Computed values

## In in place of one Ta atom 1.3 Å below the Al-terminated Al3Ta(110) surface, In relaxes off the site
rev-vdW-DF2 results
In height above the topmost atoms of the clean surface: 0.79 angstrom
off-centre displacement of the indium atom: 2.05 angstrom
distance between In and the closest Al atom: 2.79 angstrom
Bader charge on In: -0.43 e
largest host-lattice atomic displacement u_max: 0.20 angstrom

## one In dopant at a first-layer Ir lattice site of the Ir(100) slab
rev-vdW-DF2 results
remark: the real surface reconstructs, unlike this one
In height above the topmost atoms of the clean surface: 0.63 angstrom
off-centre displacement of the indium atom: 0.63 angstrom
distance between In and the closest Ir atom: 2.85 angstrom
Bader charge on In: 0.64 e
largest host-lattice atomic displacement u_max: 0.05 angstrom

## one In-for-Al substitution 4.0 Å deep in Al3Ti(110) with Al termination
rev-vdW-DF2 results
remark: not fully relaxed
In height above the topmost atoms of the clean surface: -3.91 angstrom
off-centre displacement of the indium atom: 0.05 angstrom
distance between In and the closest Ti atom: 2.77 angstrom
distance between In and the closest Al atom: 2.90 angstrom
Bader charge on In: -0.77 e
largest host-lattice atomic displacement u_max: 0.13 angstrom